With r2SCAN+rVV10, we obtain for a surface O atom (bonded to 2 Hf, and to Al of the adsorbate; 0.7 Å below the adsorbate-free surface's top heavy atom) beside the adsorbed product of the step O-H* + AlEt3 → O-AlEt2* + C2H6 on hydroxylated monoclinic HfO2(-111), with 2.3 terminal OH and 2.3 bridging OH per nm² (coverage 0.76 per nm²) (remark: the product may have lower forms) a shortest bond length O-Hf of 2.06 Å, a longest bond length O-Hf of 2.11 Å and a bond length O-Al (to the adsorbate) of 1.78 Å.